DFT results

GePbC2 (P3m1), at 2 GPa / rev-vdW-DF2 / atomic volume 15.1 Å3/atom
TaZnCd2In3 (C2/m) / vdW-DF / DOS within ~0.2 eV of E$_F$ 0.271 states/eV per atom
TaNb4 (C2/m) / GAM / calculated bandgap 0.00 eV
NiAgAl5 (R3m) / r²SCAN / atomic volume 15.2 Å3/atom
Cd$_5$OTe$_4$ (#119) / r²SCAN / a 4.488 angstrom / cell parameter along the c axis 29.94 angstrom / crystal density 5.993 g/cm^3 / average nearest-neighbour interatomic distance 2.672 angstrom / shortest bond length from Te to its first coordination sphere 2.816 angstrom / longest Te bond length in the first coordination shell 2.838 angstrom
C6H21AlN3P (Cc) / HSE06+D3(BJ) / atomic volume 8.9 Å3/atom
PdYSi (#194) / PBEsol / enthalpy of formation -0.99 eV per atom
Ag2TaNbO6 (R3) / r²SCAN / enthalpy of formation -2.15 eV per atom